Calculated properties

Q: What does Stillinger-Weber (force field) give for ordered ZnS0.4Se0.2Te0.4 (R3m, no. 160) (remark: without LO-TO splitting)?
A: The highest Γ-point phonon frequency is 440 1/cm.